Computed values

Co2Pt3Ni4 (space group C2/m, no. 12) by HISS -> theoretical band gap 0.00 eV
PtNiO2, (11-20)-oriented film, slab thickness of about 7 Å, indexed in the ordered cell, Ni atoms nearest the surface replaced with Co by r2SCAN -> theoretical band gap 0.00 eV
CeCoC2 (space group Cc), (010) surface, 13.0 Å film by HSE06 -> theoretical band gap 0.00 eV
Cu2C2N2TeS (space group Pm, no. 6) by r2SCANh -> theoretical band gap 2.51 eV